Calculated properties

| Crystal | Case | Functional | Remark | Isotropic part of the 91Zr hyperfine tensor at the atom with the largest spin, charge state +1 [MHz] |
|---|---|---|---|---|
| O vacancy near the interface of monoclinic-phase ZrO2(001) on an amorphous SiO2 layer | 0.5 Å on the ZrO2 (monoclinic) side of interface 2, site bonded to 1 silicon and 2 zirconium atoms | HSE | one site in one model; this method missed its lab check | -160.7 |